orthorhombic perovskite SrZrO3 [Pnma], shear strain of +4.5% between the [010] and [100] directions / PBEsol / wavenumber of the lowest-lying optical phonon at the Brillouin zone centre (negative if imaginary) 90.20 cm⁻¹ / mean electronic dielectric constant ε_∞ 4.674 / orientationally averaged refractive index in the long-wavelength limit 2.162
Sb3Se2 [R-3m], in the Sb3Te2 lattice / PET-OMAD-S (machine-learned potential) (remark: doubtful: it relaxed to a cell whose proportions differ from the given one's by over 8%) / wavenumber of the lowest-lying optical phonon at the Brillouin zone centre (negative if imaginary) 25.08 cm⁻¹
RbZnSb [P-6m2] / PBEsol / wavenumber of the lowest-lying optical phonon at the Brillouin zone centre (negative if imaginary) 63.75 cm⁻¹
Zr3SSe5 [P3m1], ε_biax = +1% in the (0001) plane / rVV10 / wavenumber of the lowest-lying optical phonon at the Brillouin zone centre (negative if imaginary) 21.21 cm⁻¹
Sr3PdAs4 [Immm], ε_biax = +1.2% in the (001) plane / MACE-MPA-0 (machine-learned potential) / wavenumber of the lowest-lying optical phonon at the Brillouin zone centre (negative if imaginary) 57.84 cm⁻¹
Ba2ZnH6 [P-3m1], ε_biax = -1.2% in the (0001) plane / r²SCAN+D4 / wavenumber of the lowest-lying optical phonon at the Brillouin zone centre (negative if imaginary) 100.2 cm⁻¹ / mean electronic dielectric constant ε_∞ 5.359 / orientationally averaged refractive index in the long-wavelength limit 2.315 / birefringence (n_e − n_o) -0.072
CsLi5Bi2 [P3m1] / PBEsol / wavenumber of the lowest-lying optical phonon at the Brillouin zone centre (negative if imaginary) 23.73 cm⁻¹
B19 VPt, -1.6% [010] uniaxial strain / MEAM (force field) / wavenumber of the lowest-lying optical phonon at the Brillouin zone centre (negative if imaginary) 89.79 cm⁻¹
Na2CdCl4 [Cmmm] / r2SCAN / wavenumber of the lowest-lying optical phonon at the Brillouin zone centre (negative if imaginary) 65.23 cm⁻¹ / mean electronic dielectric constant ε_∞ 2.617 / orientationally averaged refractive index in the long-wavelength limit 1.618
LiRh2Mg [Fm-3m] / PET-OMat-S (machine-learned potential) / wavenumber of the lowest-lying optical phonon at the Brillouin zone centre (negative if imaginary) 90.16 cm⁻¹
RbLiTa2O6 [Pmm2] / PBEsol / wavenumber of the lowest-lying optical phonon at the Brillouin zone centre (negative if imaginary) 76.29 cm⁻¹ / mean electronic dielectric constant ε_∞ 5.061 / Tr(κ_L)/3 at room temperature 9.059 W/mK / mean phonon thermal conductivity κ_ph at room temperature, excluding phonon-isotope scattering 9.095 W/mK / orientationally averaged refractive index in the long-wavelength limit 2.250
HfZrO4 [Pmn21], -3% uniaxial strain along [100] / r2SCAN / wavenumber of the lowest-lying optical phonon at the Brillouin zone centre (negative if imaginary) 98.05 cm⁻¹ / mean electronic dielectric constant ε_∞ 5.563 / orientationally averaged refractive index in the long-wavelength limit 2.359
HfCu2Zn [P4/mmm] / PET-MAD-S 1.6 (machine-learned potential) / wavenumber of the lowest-lying optical phonon at the Brillouin zone centre (negative if imaginary) 83.61 cm⁻¹
Sr2ZnBi2 [Cmc2_1] / PBEsol / wavenumber of the lowest-lying optical phonon at the Brillouin zone centre (negative if imaginary) 43.20 cm⁻¹
CaHgCl2 [R-3m], +3.38% shear strain between [0001] and [11-20] / PBEsol / wavenumber of the lowest-lying optical phonon at the Brillouin zone centre (negative if imaginary) 11.24 cm⁻¹ / mean electronic dielectric constant ε_∞ 3.321 / orientationally averaged refractive index in the long-wavelength limit 1.823
AlTlSb2 [I-42d] / HSE06 / wavenumber of the lowest-lying optical phonon at the Brillouin zone centre (negative if imaginary) 35.90 cm⁻¹